Simulation summary

formula & space group & system & method & remark & result \\
\hline
(121) Y$_5$In$_2$O$_2$ surface & Imma, No. 74 & - & r2SCAN+rVV10 & - & surface energy 1.13 J/m² \\
NiGa$_2$ & I4/mmm, No. 139 & - & DFT (r2SCAN) & - & V/N 14.8 Å3/atom \\
NbNi$_2$B$_2$ & Pmmn, No. 59 & - & DFT (r2SCAN) & - & ΔH$_f$ -0.34 eV per atom \\
Ru2Pt3 & I4/mmm & (105) surface & DFT (r2SCAN) & - & surface energy 2.07 J/m² \\
M-YTaO4 & C2/c & interstitial Cu & r2SCAN, against HSE06's band edges & - & depth of the donor charge transition level from the CBM 0.85 eV; acceptor ionization energy ΔE$_A$ from the valence band edge 4.87 eV; ionisation energy of the defect's deepest level with respect to the closer band edge 2.43 eV \\
Ga$_2$AlN$_3$ & Cmc2$_1$, No. 36 & - & a fit to the RPA's screening (on r2SCAN's bands) & - & screening parameter μ 1.41 Å⁻¹ \\
Ta$_3$Mo & Immm, No. 71 & - & DFT (r2SCAN) & - & net spin moment 0.00 μB/atom \\
PbTi$_3$O$_7$ & P2$_1$/m, No. 11 & - & r2SCAN+rVV10 & - & V/N 12.1 Å3/atom \\
Nb$_8$W & I4/mmm, No. 139 & - & DFT (r2SCAN) & - & bulk modulus K 185 GPa \\
Pd2HfGa & P63/mmc & (20-23) surface & DFT (r2SCAN) & - & vacuum work function 4.16 eV \\
tetragonal Nb$_4$N$_3$ & - & neutral nitrogen-site vacancy & DFT (r2SCAN) & - & M$_{tot}$(with vacancy) − M$_{tot}$(pristine) 0.00 μ_B \\
(10-14) La$_2$PS surface & R-3m, No. 166 & - & DFT (r2SCAN) & on (10−14), next to La and P & ΔE‡_diss(H$_2$*, r²SCAN) 1.29 eV; dissociative adsorption barrier of gas-phase H$_2$ (r2SCAN) 1.166 eV; E$_{TS}$ for H$_2$ dissociation in r2SCAN 1.17 eV \\
Nd$_2$Si$_2$O$_7$ & Fd-3m, No. 227 & - & DFT (r2SCAN) & - & ΔH$_f$ -3.12 eV per atom \\
Ti3Nb2Ga3 & P63/mcm & (0001) surface & DFT (r2SCAN) & - & vacuum work function 3.73 eV \\
Nb3Al2N & P4132 & - & RPBE & - & ΔE_O (RPBE) -2.478 eV \\
SmCuIn & P-62m & - & DFT (r2SCAN) & - & V/N 21.7 Å3/atom \\
SrZrSe$_3$ & Pnma, No. 62 & - & hybrid DFT (HSE06) & - & hole Fermi surface complexity factor (HSE06) 1.1; minimum effective mass of holes over all directions at the HSE06 level 0.26 m_0; largest principal hole effective mass (HSE06) 1.09 m_0; HSE06 minimum direct VB1–VB2 splitting near the VBM 0.13 eV; assured hole Fermi surface complexity factor (HSE06) 1.1; assured HSE06 hole DOS effective mass 0.43 m_0 \\
chalcopyrite CdSiAs$_2$ & I-42d, No. 122 & - & G₀W₀@r2SCAN (with r2SCAN's spin-orbit coupling added) & - & theoretical lowest direct energy gap at the G0W0 level including spin–orbit interaction 1.53 eV; theoretical G0W0+SOC direct–fundamental gap difference 0.00 eV \\
Zr$_3$SiN & Cmcm, No. 63 & - & DFT (r2SCAN) & - & net spin moment 0.00 μB/atom \\
Ba$_{16}$Mn$_7$SnI$_{48}$ & P-1, No. 2 & - & r2SCAN+U+rVV10 & - & V/N 40.2 Å3/atom \\
ordered ZnTe$_{0.2}$S$_{0.8}$ & R3m, No. 160 & start: HSE06 & G₀W₀@HSE06 (with r2SCAN's spin-orbit coupling added) & - & lowest direct HSE06+G0W0 bandgap with SOC 1.45 eV; minimum direct gap minus fundamental gap (G0W0 on HSE06, with spin-orbit coupling) 0.00 eV \\
AgZn2O(BO3) & P21/c & - & DFT (r2SCAN) & - & theoretical density 5.17 g/cc; formation energy ΔE$_{cp}$ relative to the most competing phases 61 meV atom⁻¹; cohesive energy per atom 4.54 eV per atom \\
Ag$_2$BeSiS$_4$ & I-4, No. 82 & - & HSE06+D3 & - & V/N 18.4 Å3/atom \\
Cu$_2$InBSe$_4$ & I-4, No. 82 & - & DFT (r2SCAN) & - & energy separation to the next conduction band at the CBM 1.23 eV; smallest energy separation to the next band among states near the valence band maximum 0.00 eV; m$_h$* along the lightest direction 0.93 m_0; m$_h$* along the heaviest direction 1.11 m_0; abs(E$_v$↑ − E$_v$↓) 0.00 eV; energy separation to the next band at the valence band maximum 0.00 eV \\